Calculated properties

Compound & Case & Functional & Remark & Quadrupole coupling constant C_Q of ¹¹⁵In [MHz] & Electric field gradient asymmetry parameter \\
\hline
low-density a-InGaZnO$_4$ model with ρ = 4.75 g·cm⁻³ & In atom (neighbours O at 2.05, 2.12, 2.14 and 2.26 Å; H at 1.85 Å; nearest metal Zn at 3.09 Å; 1.85 Å from the defect) at an O vacancy holding one H (charge -1; as H on metal; the missing O was bonded to 2 In and 1 Ga; nearest metals Ga at 1.9 Å, In at 2.0 Å, In at 2.2 Å, Zn at 3.3 Å and Zn at 3.4 Å) & LAK on r2SCAN geometries & such values missed their lab check, which had only other elements; a learned potential made the glass; the structure isn't a minimum in HSE06; metals trap two of the electrons, and in HSE06 such forms are almost never as stable as charge +1 & 135 & 0.39 \\